Crystal; Space group; Case; Functional; Remark; Result
Na2GeTeO6; P-31c; (11-24) surface, ending in NaO over GeTeO4, from the bulk band edges; DFT-r2SCAN; -; IP 6.47 eV
Ba3Ge2N2 (001); P2_1/m, #11; top layer BaGe, then N; r²SCAN+rVV10; -; perpendicular relaxation of the outermost barium atoms away from the slab's central plane -0.02 Å
takedaite (Ca3(BO3)2); -; B-site Be, growth conditions most conducive to defect formation; r²SCAN with HSE06 band edges; further charges may be stable; "defect formation energy at the valence band maximum (q = +1) 1.56 eV; defect formation energy at the valence band maximum (q = 0) 1.43 eV; defect formation energy at the valence band maximum (q = -1) 3.05 eV"
Gd(NO3)(OH)2 (10-1); P2_1, #4; top layer 2 O, then H; r²SCAN+rVV10; -; surface energy per unit area 0.57 J m⁻²
epsilon-Cu3Sn; Cmcm, #63; isolated Ge impurity; DFT-r2SCAN; "it replaces Sn; with a chemical potential of 0.0 eV for the replaced atom"; enthalpy of solution from the pure element 0.09 eV
Sb3Se4 (001); C2/m, #12; top layer Se, then Sb; r²SCAN+rVV10; -; "work of cleavage 18.8 meV/Å²; isotropic surface stress f (tensile positive) 0.2 N/m"
In3SbS6 (101); P2_1/m, #11; top layer a half-occupied layer of Sb, then 3 S; r²SCAN+rVV10; -; perpendicular relaxation of the outermost antimony atoms away from the slab's central plane -0.21 Å
KCu2H3Se2O10 (11-2); C2/m, #12; top layer a half-occupied layer of O, then O (out of HO2), KSe (out of KCuHSe2O2), O (out of HO2), a half-occupied layer of O and Cu, from the bulk band edges; DFT-HSE06; -; IP 8.22 eV
Al2O3; -; vacancy-mediated Sc diffusion on the Al sublattice, corundum, 3- charge state; RPA+ on HSE06's orbitals; this method missed its lab check; migration energy barrier for 3D percolation 2.63 eV
In2Si2O7; C2/m; interstitial In; r²SCAN with HSE06 band edges; further charges may be stable; "(3+/1+) level relative to the valence band maximum 3.02 eV; (3+/1+) level's depth below the conduction band minimum 1.70 eV"
FeVO4·H2O (010); P-1, #2; top layer H (out of OH), then O, H, O (out of OH) and Fe, from the bulk band edges; r²SCAN+U; -; EA 4.34 eV
SnO2; -; vanadium hopping between interstitial positions, rutile, 3+ charge state, unpaired electrons: 2; DFT-HSE06; this method missed its lab check; [0 0 1] migration barrier 0.79 eV